First-principles data

PBEsol run on PdCu2Al3 in P4/mmm finished: ρλ along the c-axis = 16.20 10⁻¹⁶ Ω m²
r2SCAN run on LaAg2SnGe in I4mm finished: ρλ along the c-axis = 25.77 10⁻¹⁶ Ω m²